Crystal	Functional	Remark	Result
Co(CO)(NO)(PH3)⁺ + CO + 2e⁻ channel in electron ionization of gas-phase Co(CO)2(NO)(PH3)	r2SCAN-D4//ωB97X-D3(BJ)	not checked against measurements	thermodynamic threshold (T = 0 K) 9.29 eV
gas-phase EI fragmentation AlH2(NCO) + e⁻ → [AlH(NCO)]⁺ + H + 2e⁻	B2GP-PLYP-D3(BJ)//ωB97X-D3(BJ)	not checked against measurements	thermodynamic threshold (T = 0 K) 10.77 eV
reaction cyclo[CH(SiCl3)CHCHCHCH]* → cyclo[CH(SiCl2)CHCHCHCH]* + Cl* on Si-terminated TiSi(210) (axes b < c < a)	harmonic transition-state theory on optB88-vdW//rev-vdW-DF2	the same calculation in rev-vdW-DF2 missed its lab check on barriers	log10(kf/s⁻¹) at 200 °C 4.2; log10(kf/s⁻¹) at 300 °C 5.4; log10(kf/s⁻¹) at 400 °C 6.3; log10 of the reverse rate constant in s⁻¹ at 300 °C, per site at unit coverages -8.8; common logarithm of the reaction probability per molecule striking the surface from the gas at 300 °C -2.6
fragmentation pathway [BClBr2]⁺ → BClBr + [Br]⁺ (gas phase)	ωB97M-V//ωB97X-D3(BJ)	not checked against measurements	dissociation energy at 0 K 5.54 eV